## rhombohedral AgF2Li (R-3m)
the RPA on a second structure type (on r2SCAN's orbitals) results
relative energy ΔE of the chalcopyrite structure (RPA): 9 meV per atom
absolute energy difference with respect to the chalcopyrite polymorph in the random-phase approximation: 9 meV per atom

## rhombohedral NaInO2 (sodium indate) (R-3m)
the RPA on a second structure type (on r2SCAN's orbitals) results
relative energy ΔE of the chalcopyrite structure (RPA): 171 meV per atom
absolute energy difference with respect to the chalcopyrite polymorph in the random-phase approximation: 171 meV per atom

## rhombohedral KO2Sc (R-3m)
the RPA on a second structure type (on r2SCAN's orbitals) results
relative energy ΔE of the chalcopyrite structure (RPA): 124 meV per atom
absolute energy difference with respect to the chalcopyrite polymorph in the random-phase approximation: 124 meV per atom

## rhombohedral IrNaS2 (R-3m)
the RPA on a second structure type (on r2SCAN's orbitals) results
relative energy ΔE of the chalcopyrite structure (RPA): 398 meV per atom
absolute energy difference with respect to the chalcopyrite polymorph in the random-phase approximation: 398 meV per atom

## NaInS2 (R-3m)
the RPA on a second structure type (on r2SCAN's orbitals) results
relative energy ΔE of the chalcopyrite structure (RPA): 54 meV per atom
absolute energy difference with respect to the chalcopyrite polymorph in the random-phase approximation: 54 meV per atom